First-principles data

formula	system	theory	remark	nuclear quadrupole coupling constant C_Q of ⁷¹Ga [MHz]
amorphous 5:1:3 indium-gallium-zinc oxide	Ga atom (bonded to 5 O at 1.81 to 2.20 Å), defect-free, melt-quenched sample 6	HSE06 on r²SCAN geometries	such values missed their lab check; a learned potential made the glass; the sign means little, as η is near 1	-23.8
amorphous In-Ga-Zn oxide (In:Ga:Zn = 1:3:6)	Ga atom (bonded to 4 O; 3.16 Å from the defect) at interstitial H (charge -1; as H on metal; nearest metals Zn at 1.7 Å, Zn at 1.8 Å, Zn at 1.9 Å, Zn at 2.4 Å and Ga at 3.1 Å)	LAK on r²SCAN geometries	such values missed their lab check; a learned potential made the glass; usually not the lowest form at this charge; includes a lasting rearrangement of the glass	8.4